Ca3Co2Si4O14 in C2/c | r²SCAN+U | mh* (6° from c) 2.6 m_e | b-axis hole effective mass 26 m_e | hole effective mass at 6° from the a* axis 34 m_e
BaSr(SO3)2 in C2/c | r2SCAN | hole effective mass mh* at 18° from [100] 1.7 m_e | valence-band hole effective mass at an angle of 18° to the reciprocal axis c* 3.5 m_e | b-axis hole effective mass 34 m_e
La3AuSnSe7 in P63 | r²SCAN+rVV10 | ab-plane hole mass 0.81 m_e | mh* along c 2.4 m_e
CuLaOS in No. 129 | r2SCAN | ab-plane hole mass 0.84 m_e | mh* along c 4.7 m_e
Au2CaGeSe4 in No. 23 | r²SCAN+rVV10 | b-axis hole effective mass 0.40 m_e | mh* along c 0.51 m_e | a-axis hole effective mass 2.2 m_e
C3H7NO4 in No. 33 | r²SCAN+rVV10 | mh* along c 10 m_e | b-axis hole effective mass 18 m_e | a-axis hole effective mass 32 m_e
KCO in No. 139 | r2SCAN | ab-plane hole mass 2.5 m_e | mh* along c 4.0 m_e
MoAcBa2O6 in No. 14 | r²SCAN+U | b-axis hole effective mass 3.1 m_e | out-of-plane hole effective mass (⊥ ab) 3.3 m_e | a-axis hole effective mass 19 m_e